Task: estimate the r2SCAN+rVV10 result for the reaction Na-O + H2 → Na-H + H-O of one molecule with one Na-O bond in vitreous Na<sub>2</sub>Si<sub>2</sub>O<sub>5</sub> (at one 2.41 Å bond picked for a low transition state, with the attacked Na bonded to 4 O, and the leaving O to 1 Si and 4 Na at angles of 76°, 89°, 112° and 137° to the bond) (remark: a learned potential made the glass; other bonds change too).
Answer: zero-point energy correction to the transition-state energy relative to the free gas and the empty glass 0.15 eV and ZPE(products) − ZPE(free reactant molecule) − ZPE(empty glass) 0.18 eV

Task: estimate the r2SCAN+rVV10 result for the reaction Hf-O + H2S → Hf-SH + H-O of one molecule with one Hf-O bond in vitreous HfSiO<sub>4</sub> (scissile bond 2 Å, one site picked for a low-lying TS, Hf reaction center bound to 6 O, departing O bound to 1 Si and 1 Hf at 164° from the scissile bond) (remark: a learned potential made the glass; other bonds change too; the attacked bond doesn't fully break; a higher saddle may lie on the way).
Answer: zero-point energy correction to the transition-state energy relative to the free gas and the empty glass 0.01 eV

Task: estimate the r2SCAN+rVV10 result for the reaction C=C + HBr → C(Br)-CH of one molecule with one C=C bond in hydrogenated amorphous carbon (a-C:H) with 36% H (modelled as C96H54) (at one 1.37 Å bond picked for a low product, with the attacked C bonded to 1 H and 2 C, and the double bond's other C to 3 C at angles of 108° and 127° to the bond) (remark: the glass is a bond-switching model; the highest of 2 saddles).
Answer: zero-point energy correction to the transition-state energy relative to the free gas and the empty glass 0.09 eV

Q: What does r2SCAN+rVV10 give for the reaction Si-O + CH3OH → Si-OCH3 + H-O of one molecule with one Si-O bond in organosilicate glass (SiCOH) with one methyl group to three Si (modelled as Si30C10O55H30) (at one 1.6 Å bond picked as typical, with the attacked Si bonded to 4 O, and the leaving O to 2 Si at an angle of 147° to the bond) (remark: the glass is a bond-switching model; leaves out any barrier to the bond's final parting)?
A: The zero-point energy correction to the transition-state energy relative to the free gas and the empty glass is -0.04 eV.

Task: estimate the r2SCAN+rVV10 result for the reaction Ge-Ge + H2S → Ge-SH + H-Ge of one molecule with one Ge-Ge bond in vitreous GeSe (representative 2.6 Å Ge–Ge bond, attacked Ge with 3 Se + 1 Ge neighbours, leaving Ge with 2 Se + 1 Ge at 94° and 103° to the bond) (remark: a learned potential made the glass; the attacked bond doesn't fully break).
Answer: zero-point energy correction to the transition-state energy relative to the free gas and the empty glass 0.00 eV and ZPE(products) − ZPE(free reactant molecule) − ZPE(empty glass) 0.06 eV

Q: What does r2SCAN+rVV10 give for the reaction Si-Si + H2 → Si-H + H-Si of one molecule with one Si-Si bond in glassy SiO_x at x = 1.75 (Si<sub>40</sub>O<sub>70</sub> structural model) (attack on Si bonded to 3 O and 1 Si at one representative 2.35 Å bond, displacing Si bonded to 3 O and 1 Si at 105°, 112° and 116° to the breaking bond) (remark: the glass is a bond-switching model; other bonds change too)?
A: The zero-point energy correction to the transition-state energy relative to the free gas and the empty glass is 0.15 eV.

Task: estimate the r2SCAN+rVV10 result for the reaction O-H* + ZrCl4 → O-ZrCl3* + HCl (first ligand exchange) on α-Al<sub>2</sub>O<sub>3</sub>(0001) bearing 5.1 terminal OH and 5.1 bridging OH per nm² (hydroxylated) (in-plane supercell area of 1.37 nm²).
Answer: ΔZPE‡ relative to the separated reactants 0.02 eV and ZPE correction to the reaction energy from separated reactants to separated products -0.09 eV